{"formula": "LaCu2SnSb", "sg": "Cmme", "case": "Pd substituting for Cu (Pd_Cu) (5-fold site), 1 in 12", "xc": "HSE06", "substitution energy [eV]": -1.16}
{"formula": "Mg2Al2S2Se3", "case": "neutral Se vacancy (V_Se) (3-fold site) in a sheet, 36-atom cell", "xc": "r²SCAN", "height between the outermost atoms [Å]": 12.31, "mean outward shift of the defect site's first shell of neighbours [Å]": -0.105, "largest shift of a host atom [Å]": 0.118}